Computed values

Formula; Case; Functional; Remark; Ead (negative values indicate attraction to the surface) [eV]
SiMe4 adsorbed on bare Cu(100); coverage 0.99 per nm², intact; r2SCAN+rVV10; this method missed its lab check; -0.50
GaMe3 adsorbed on Pt(111), with a quarter layer of O in fcc hollows (2×2); coverage 0.94 per nm², intact; rev-vdW-DF2; "not checked against measurements; at best metastable, as a reacted form is lower in r2SCAN+rVV10"; -0.81